PBE gives a (10-10) film of TaN (about 8 Å thick) a work function φ of 4.30 eV.

PBEsol gives a (0001) slab of C40 chromium disilicide in P6_222 (t_film = 6.4 Å) (remark: doubtful) a work function φ of 4.28 eV. In the lab, CrSi2 (P6222) shows a work function of 3.7 eV.

PBE predicts that a sheet of ZrTiSe4 has a work function φ of 5.28 eV.

LDA gives a (001) slab of LiAg2 in P2/m (t_film = 13.5 Å) a work function φ of 3.59 eV.